DFT results

At the CHGNet 0.3.0 (machine-learned potential) level, orthorhombic Sr2Bi2O7 (space group Imma) (remark: without LO-TO splitting) shows a highest zone-center phonon frequency of 580 cm-1.
According to SevenNet-l3i5 (machine-learned potential), trigonal Sr3Ga3Ge2SbO14 (space group P321) (under biaxial strain of +1.5% in the (0001) plane) has an energy relative to the unstrained cell of 2.843 meV/atom and a mean in-plane stress, positive in tension of 2.117 GPa.
According to HSE, cubic ZrO (space group Fm-3m) (in the unit cell of ZrC) has a computed band gap of 0.0 eV.
At the r²SCAN level, monoclinic HfZr5Ga3N3 (space group Cm) shows a density of states within about 0.4 eV of the Fermi level of 0.363 states/eV per atom, a highest zone-centre vibration of the computed cell of 526.5 cm⁻¹ and an energy of mixing from Hf2GaN and Zr2GaN in the R3m structure of 0.864 meV/atom.
At the GGA-PBEsol level, tetragonal W3Ge (space group P4/mmm) shows a formation energy of 0.3 eV/atom.
According to r²SCAN, orthorhombic Mo2WN6 (space group C222) (remark: doubtful) has a static dielectric constant of 39.
According to optB88-vdW, orthorhombic Pb2SnSeTe2 (space group Imm2) has a computed band gap of 0.3 eV.
According to mBEEF, trigonal Mo2SnS6 (space group P-3m1) has a density of states within about 0.2 eV of the Fermi level of 0.274 states/eV per atom.
According to GGA-PBEsol, rhombohedral PdNiO2 (space group R-3m) (under biaxial strain of -1% in the (0001) plane) has a density of states within about 0.2 eV of the Fermi level of 0.598 states/eV per atom, a mean Fermi velocity of 3.154 10⁵ m/s, an energy relative to the unstrained cell of 2.052 meV/atom and a mean in-plane stress, positive in tension of -3.280 GPa.
At the N12 level, TlInTi2O7 (space group C2) shows a mean electron effective mass of 1.16 m_e.
At the rVV10 level, ZrSn2S5Se (space group P3m1) shows a mean electron effective mass of 0.55 m_e.
According to PET-OMAD-S (machine-learned potential), cubic LiMgPdSn (space group F-43m) has a formation energy of -0.6 eV/atom.
According to AM05, trigonal TaCo2P2 (space group P-3m1) has a formation energy of -0.8 eV/atom.
According to GGA-PBEsol, Y4N2BrCl5 (space group Cm) has a bulk modulus of 26 GPa.
At the HSE level, monoclinic Al2B4As5P (space group Cm) shows an energy of mixing from AlB2As3 and AlB2P3 in the P3m1 structure of 14.18 meV/atom.
According to GAM, tetragonal Fe4Ir (space group I4/m) ([110] axis strained uniaxially by +3%) has a volume of 13 Å³/atom.
According to PET-OMat-S (machine-learned potential), tetragonal NbCr7 (space group I4/mmm) has a lowest optical phonon at the zone centre (negative if imaginary) of 161.2 cm⁻¹.
According to GGA-PBEsol, RbRhS2 (space group R3m) (remark: without LO-TO splitting) has a highest zone-center phonon frequency of 325 cm-1.
According to GGA-PBEsol, Ta2W3Ru4 (space group P-3m1) has a formation energy of 0.1 eV/atom.
According to r²SCAN+rVV10+SOC, trigonal Ca2CuZn6 (space group P-3m1) (remark: doubtful) has a density of states within about 0.2 eV of the Fermi level of 0.384 states/eV per atom.
According to MACE-MPA-0 (machine-learned potential), monoclinic Pb6S2Se3Te (space group P2/m) (remark: without LO-TO splitting) has a highest zone-center phonon frequency of 225 cm-1.
At the r²SCAN level, orthorhombic Ag3Au5 (space group Amm2) shows a density of 15.56 g/cm³, a mean distance to the nearest neighbour of 2.854 Å, a lattice constant a of 4.830 Å, a lattice constant b of 5.713 Å, a lattice constant c of 10.12 Å and a mean distance from Au to its 12 nearest neighbours of 2.913 Å.
According to r²SCAN+D3(BJ), Ti3S3Se2Te (space group R3) (+3.6% uniaxial strain along [0001], other dimensions held) (remark: without LO-TO splitting) has a highest zone-center phonon frequency of 363 cm-1.
At the r²SCAN level, TiBr2Cl (space group P1) shows a net magnetic moment of 0.2 μB/atom.
According to GGA-PBEsol, monoclinic Cs3KAu2AsP (space group Pm) (under biaxial strain of +1% in the (001) plane) (remark: doubtful) has a static dielectric constant of 15.
At the r²SCAN level, MgHg3S4 (space group P-43m) shows an elastic constant C44 of 23.81 GPa, a Poisson's ratio (Hill average) of 0.377, a longitudinal speed of sound in a polycrystal of 3.587 km/s, a transverse speed of sound in a polycrystal of 1.596 km/s and an elastic Debye temperature of 182.9 K.
At the HISS level, monoclinic ordered AlSb0.4As0.6 (space group Cm) shows a computed smallest direct gap of 2.131 eV.
According to HSE03, orthorhombic LaAg4In (space group Cmmm) has a density of states within about 0.2 eV of the Fermi level of 0.413 states/eV per atom.
According to HISS, HfTiGeSi3 (space group C2) has a density of states within about 0.2 eV of the Fermi level of 0.259 states/eV per atom.
According to r²SCAN, trigonal CaZn5P4 (space group P-3m1) has a volume of 18 Å³/atom.
At the PET-OMAD-S (machine-learned potential) level, orthorhombic GaAl3P3N (space group Pmm2) shows a bulk modulus of 99 GPa.
According to r²SCAN+SOC, hexagonal WPt5 (space group P-62m) ([1-100] axis strained uniaxially by +1%) has a volume of 15 Å³/atom.